AlAs2B (R3m) (under uniaxial strain of -1% in the [1-100] direction) was studied in PBEsol on HSE06 bands with spin–orbit coupling, where its μn (directional avg., T = 300 K) equals 514.8 cm2/V·s and its average electron mobility perpendicular to the stress at 300 K equals 567.8 cm2/V·s.

Within PBEsol on HSE06 bands with spin–orbit coupling, zinc-blende indium nitride (under biaxial strain of +0.8% in the (001) plane) is found to have a μn (directional avg., T = 300 K) of 11920 cm2/V·s, a mean electron mobility in the plane of strain at 300 K of 11500 cm2/V·s, an electron mobility μ⊥ (perpendicular to the strained plane, T = 300 K) of 12770 cm2/V·s, an isotropically averaged hole mobility (T = 300 K) of 126.8 cm2/V·s and an average hole mobility in the strained plane at 300 K of 110.0 cm2/V·s. Measurements on unstrained InN (wurtzite, P63mc) find a hole mobility of 30 cm²/(V s) (300 K). Measurements on unstrained InN (zincblende, F-43m) find an electron mobility of 220 cm²/(V s) (300 K).

2H-WSe2 (P63/mmc) (+0.75% biaxial strain in the (0001) plane) was studied in PBEsol on HSE06 bands with spin–orbit coupling (remark: doubtful), where its μn (directional avg., T = 300 K) equals 151.4 cm2/V·s and its mean electron mobility in the plane of strain at 300 K equals 155.3 cm2/V·s. Experiment gives unstrained WSe2 (P63/mmc) an electron mobility of 100 cm²/(V s).

AlBN2 (P-4m2) (+1.5% [100]/[001] shear strain) was studied in PBEsol on HSE06 bands with spin–orbit coupling, where its μn (directional avg., T = 300 K) equals 653.7 cm2/V·s and its isotropically averaged hole mobility (T = 300 K) equals 91.01 cm2/V·s.

Within PBEsol on HSE06 bands with spin–orbit coupling, AlAs2Ga2P (P3m1) is found to have a μn (directional avg., T = 300 K) of 264.2 cm2/V·s, a basal-plane component of the electron mobility tensor at 300 K of 274.9 cm2/V·s, a μe,∥c (300 K) of 242.8 cm2/V·s, an isotropically averaged hole mobility (T = 300 K) of 490.7 cm2/V·s, a μh,ab (300 K) of 671.8 cm2/V·s and a μh along c at 300 K of 128.7 cm2/V·s.

STeZn2 (P-4m2) (under uniaxial strain of +0.8% in the [001] direction) was studied in PBEsol on HSE06 bands with spin–orbit coupling, where its μn (directional avg., T = 300 K) equals 496.9 cm2/V·s, its electron mobility along the stress direction at 300 K equals 541.3 cm2/V·s, its average electron mobility perpendicular to the stress at 300 K equals 474.7 cm2/V·s, its isotropically averaged hole mobility (T = 300 K) equals 161.3 cm2/V·s, its hole mobility along the stress direction at 300 K equals 93.18 cm2/V·s and its average hole mobility perpendicular to the stress at 300 K equals 195.4 cm2/V·s.

Within PBEsol on HSE06 bands with spin–orbit coupling, BGaP2 (Pmc21) is found to have a μn (directional avg., T = 300 K) of 572.0 cm2/V·s and an isotropically averaged hole mobility (T = 300 K) of 833.0 cm2/V·s.

Within PBEsol on HSE06 bands with spin–orbit coupling, WSTe (R3m) (at 1.5 GPa) is found to have a μn (directional avg., T = 300 K) of 406.0 cm2/V·s, a basal-plane component of the electron mobility tensor at 300 K of 426.8 cm2/V·s, a μe,∥c (300 K) of 364.4 cm2/V·s, an isotropically averaged hole mobility (T = 300 K) of 196.8 cm2/V·s, a μh,ab (300 K) of 244.3 cm2/V·s and a μh along c at 300 K of 101.8 cm2/V·s.

MgZn2O3 (I4/mmm) was studied in PBEsol on HSE06 bands with spin–orbit coupling, where its μn (directional avg., T = 300 K) equals 313.9 cm2/V·s, its basal-plane component of the electron mobility tensor at 300 K equals 317.4 cm2/V·s, its μe,∥c (300 K) equals 307.1 cm2/V·s, its mean electron mobility in the plane of strain at 300 K equals 317.4 cm2/V·s and its electron mobility μ⊥ (perpendicular to the strained plane, T = 300 K) equals 307.1 cm2/V·s.

luzonite-type Ga3InN4 (under uniaxial strain of +1% in the [110] direction) was studied in PBEsol on HSE06 bands with spin–orbit coupling, where its μn (directional avg., T = 300 K) equals 2294 cm2/V·s, its electron mobility along the stress direction at 300 K equals 2336 cm2/V·s, its average electron mobility perpendicular to the stress at 300 K equals 2274 cm2/V·s, its isotropically averaged hole mobility (T = 300 K) equals 63.84 cm2/V·s, its hole mobility along the stress direction at 300 K equals 44.62 cm2/V·s and its average hole mobility perpendicular to the stress at 300 K equals 73.44 cm2/V·s.

GeSi3 (P3m1) (-1.2% biaxial strain in the (0001) plane) was studied in PBEsol on HSE06 bands with spin–orbit coupling (remark: doubtful), where its μn (directional avg., T = 300 K) equals 531.9 cm2/V·s, its mean electron mobility in the plane of strain at 300 K equals 625.1 cm2/V·s, its electron mobility μ⊥ (perpendicular to the strained plane, T = 300 K) equals 345.3 cm2/V·s, its isotropically averaged hole mobility (T = 300 K) equals 4190 cm2/V·s, its average hole mobility in the strained plane at 300 K equals 5247 cm2/V·s and its hole mobility perpendicular to the strained plane at 300 K equals 2076 cm2/V·s.

AlB3P4 (Cm) (under biaxial strain of +0.8% in the (010) plane) was studied in PBEsol on HSE06 bands with spin–orbit coupling, where its μn (directional avg., T = 300 K) equals 477.0 cm2/V·s, its mean electron mobility in the plane of strain at 300 K equals 528.7 cm2/V·s and its electron mobility μ⊥ (perpendicular to the strained plane, T = 300 K) equals 373.5 cm2/V·s.